Simulation summary

compound & symmetry & case & theory & result \\
\hline
Ga2SrSi2O8 & C2/c, monoclinic & F substitutional on O (F_O), site 8f at 0.14 0.46 0.39 & r²SCAN with HSE06 band edges & (1+/1-) CTL above the VBM 4.46 eV; (1+/1-) CTL below the CBM 1.40 eV \\
chalcopyrite CuTlS2(101) & - & terminated by a half layer of S over Cu & DFT (r2SCAN) & surface formation energy 0.50 J/m2 \\